Crystal, Space group, System, Theory, Remark, Result
amorphous oxide with a metal composition of In:Ga:Zn = 2:1:2, -, "O atom (bonded to 2 In, 1 Ga and 1 Zn; 3.92 Å from the defect) at interstitial H (charge +1; as a hydroxyl; nearest metals In at 2.5 Å, Zn at 2.7 Å, In at 2.8 Å, Ga at 2.9 Å and In at 3.1 Å)", r2SCAN, "not checked against measurements; a learned potential made the glass; without the cell's charged background, about 0.2 eV higher per unit of positive charge; with the core hole its sign may differ", initial-state O 1s binding-energy shift (relative to its element's mean in the defect-free film) 0.39 eV; initial-state O 1s binding-energy shift (relative to the same atom without the defect) 0.01 eV
NiSi, Pnma, "interstitial P, P takes a site of Ni and pushes that atom out, under 1 bar of P2, if no compound forms", r2SCAN+rVV10 on rescaled r2SCAN geometries, not checked against measurements, log10 of the solubility in P atoms per host atom (100 °C) -27.9; log10 of the solubility in P atoms per host atom (400 °C) -17.7; log10 of the solubility in P atoms per host atom (800 °C) -12.9
β-Si₃N₄(0001) with a mixed termination of Si-H at 6.0 nm⁻² and NH at 6.0 nm⁻², -, "reaction Si-H* + HfCl4 → Si-HfCl3* + HCl, 1.50 nm² cell, gas at 10 Pa", transition-state theory on HSE06-D3(BJ)//r2SCAN+rVV10, r2SCAN+rVV10 missed its lab check on sticking probabilities; with estimated vibrations, "log10 of the net rate per site in s⁻¹, ignoring competing reactions (150 °C) -17.7; log10 of the net rate per site in s⁻¹, ignoring competing reactions (250 °C) -14.6; log10 of the net rate per site in s⁻¹, ignoring competing reactions (350 °C) -12.4; log10 of the net rate per site in s⁻¹, ignoring competing reactions (450 °C) -10.8"
W (wolfram), No. 229, "free-standing (110) slab, 0.45 nm thick,, 2 atomic layers, 300 K, current along [001]", r2SCAN, not checked against measurements, ballistic conductance per width (Fermi level shifted by -0.2 eV) 8.48 G₀/nm; ballistic conductance per width (Fermi level shifted by -0.1 eV) 8.76 G₀/nm; ballistic conductance per width (Fermi level shifted by +0.1 eV) 8.74 G₀/nm; ballistic conductance per width (Fermi level shifted by +0.2 eV) 8.84 G₀/nm
amorphous TiO₂ with 4.1 OH/nm², -, "tetrakis(dimethylamido)hafnium adsorbed on a full inhibitor layer of butanethiol (bound by BuSH + OH* → C4H9S* + H2O; 2.7 per nm²), 1.46 nm² cell", r2SCAN+rVV10, not checked against measurements; one patch of a glass that a learned potential made, molecular adsorption energy (negative if bound) -1.91 eV
"PH₃ on fluorinated m-HfO₂(-111), surface F density 18.3 × 10¹⁴ cm⁻²", -, "coverage 0.76 per nm², intact", r2SCAN+rVV10, "the surface is metastable, as it has a lower form; a bond of the surface opens", net Bader charge on the adsorbate 0.16 e; vacuum level shift on adsorption -0.48 eV
α-quartz SiO2, P3221, "Cr on Si's site, charge -1, spin 3/2, about C2 symmetry, nucleus: Si with 4 O at 1.58 to 1.63 Å, 3.16 Å from the atom with the most spin, mean of 2 alike", HSE06, the isotropic part lacks core polarization, isotropic ²⁹Si hyperfine coupling a -7.28 MHz; axial ²⁹Si hyperfine coupling b (A∥ = a + 2b) -0.87 MHz
Ru(0001) (clean surface), -, "surface Ru atom (bonded to 9 Ru, and to 2 C of the adsorbate; 0.1 Å above the adsorbate-free surface's top heavy atom; one of 3 alike) beside intact adsorbed benzaldehyde, coverage 0.99 per nm²", r2SCAN+rVV10, -, shortest bond length Ru-Ru 2.63 Å; longest bond length Ru-Ru 2.82 Å; shortest bond length Ru-C (to the adsorbate) 2.22 Å; longest bond length Ru-C (to the adsorbate) 2.32 Å
reaction Rh(CH3C(O)CHC(CH2)O)(cod)* → Rh(cod)* + CH3C(O)CHC(CH2)O* on Rh(211), -, "cod: 1,5-cyclooctadiene", RPBE//rev-vdW-DF2, -, activation barrier from the adsorbed reactant 0.75 eV
"cadmium-doped Hf₀.₅Zr₀.₅O₂, monoclinic P21/c polymorph, 9.38% cation-site substitution, 4.69% of O sites vacant as compensation", -, "stress-free, one quasi-random Zr15Hf14Cd3O61 cell", r2SCAN+rVV10, not checked against measurements, shortest edge of the pseudocubic cell 5.151 Å; middle edge of the pseudocubic cell 5.169 Å; longest edge of the pseudocubic cell 5.304 Å
amorphous oxide with a metal composition of In:Ga:Zn = 3:1:2, -, "Zn atom (bonded to 4 O at 1.90 to 2.02 Å), defect-free, quenched sample 3", LAK on r2SCAN geometries, such values missed their lab check; a learned potential made the glass, quadrupole coupling C_Q of ⁶⁷Zn 17.7 MHz
Pd₉Si₂, No. 62, -, r2SCAN+rVV10//rev-vdW-DF2, counts from a falsely ferromagnetic state of an element, formation energy -0.45 eV/atom